DFT results

Calculations on Mn2Au6In (C2/m) with r2SCAN yield a Mn local moment of 4.23 μ_B. With r2SCAN, we obtain for BaCa4Mg (P4/mmm) an unscreened plasma frequency of 2.99 eV, an rms Fermi velocity ⟨v_F²⟩^(1/2) of 4.23 ×10⁵ m/s, a product of electrical resistivity ρ and carrier mean free path λ of 27.1 ×10⁻¹⁶ Ω m², a min. plasma freq. of 1.79 eV, an ω_p,max of 3.43 eV and a resistivity × MFP along the best axis of 21.2 ×10⁻¹⁶ Ω m². Calculations on Mg3B7O13F (R3c) with r2SCAN yield an electron density-of-states effective mass of 0.74 m_0, a N_c at 300 K of 1.6e+19 per cm³, an energy of the next conduction band above the lowest one of 0.88 eV, a hole effective mass of 4.8 m_0, a hole DOS mass m_dh of 7.6 m_0 and an effective DOS N_v (T = 300 K) of 5.3e+20 per cm³. Calculations on Zr4Ta3 (P6/mmm) with r2SCAN yield a volume-normalised absorption cross-section of a small spherical particle in water over 400–700 nm of 11 μm²/μm³ and a volume-normalised absorption cross-section of a small spherical particle in water over 700–1350 nm of 4.1 μm²/μm³.